Co2(CO)8 adsorbed on the α-cristobalite SiO2 (101) surface (4.9 single silanols nm⁻²), molecular adsorption, coverage 0.61 nm⁻²
functional: r2SCAN+rVV10
remark: this method missed its lab check
adsorbate binding energy Eb (more negative = stronger binding): -0.69 eV

InGaZnO4 (amorphous, low density, 4.75 g/cm³), In atom (with a share of the trapped electrons; neighbours O at 2.04, 2.12 and 2.17 Å; nearest metal In at 2.77 Å; 2.07 Å from the defect) at an O vacancy (charge 0; the missing O was bonded to 2 In and 1 Zn; nearest metals In at 2.1 Å, In at 2.2 Å, Zn at 2.5 Å, Zn at 2.8 Å and Zn at 3.6 Å)
functional: HSE06 ΔSCF on r2SCAN geometries
remark: not checked against measurements; a learned potential made the glass
EB(In 3d) − ⟨EB(In 3d, defect-free film)⟩: 0.15 eV